CsRbAg2HfSe4 [P2], neutral Ag vacancy (site 2 of 2), 36-atom cell, from the pure elements by r2SCAN -> ΔE_f 1.35 eV
tetragonal Ta₈V(1 1 0) slab [#139], 13.8 Å thick film by HSE06 -> vacuum work function 4.92 eV
tetragonal CaAuGa₆ [#123], Cd at the Au position, 1/4 substitution by r2SCAN+SOC -> N(E) within ~0.4 eV of E_F 0.271 states/eV per atom
RhPt₂Bi₄, film, in (001) orientation,, film thickness ~12 Å, plane indexed on the ordered lattice, As replacing the outermost Bi atoms by MGGAC -> vacuum work function 5.12 eV
Al4In2N5As [P1] by r2SCAN -> V/N 13.5 Å^3/atom
scheelite-type yttrium orthovanadate, Ir at the vanadium position, 25% Ir doping by r2SCAN -> net magnetic moment of the simulation cell (spin only) 2 Bohr magnetons, largest local spin magnetic moment μ_spin 0.884 Bohr magnetons
monoclinic La₅Pb₂O₁₂ [#12] by r2SCAN -> V/N 16.5 Å^3/atom
ilmenite-type zinc metatitanate(10-11) slab, 12.5 Å thick film by HSE06 -> ionization potential 7.75 eV
NbSeI [F-43m] by r2SCAN -> E_form -0.96 eV/atom
monoclinic Be₂Ge₂PSbAs₂ [#5] by r2SCAN -> effective mass of electrons 0.32 m0
monoclinic Ir₂Pt₂Ni [#12] by SOGGA -> N(E) within ~0.4 eV of E_F 1.417 states/eV per atom, spin polarization around the Fermi energy -4.37 %, largest local spin magnetic moment μ_spin 0.210 Bohr magnetons
TaCu2Zn3 [P4/mmm], (110) surface, 6.0 Å film by HSE06 (remark: doubtful: it includes the strain energy of another functional's geometry) -> E_surf 1.73 J m⁻²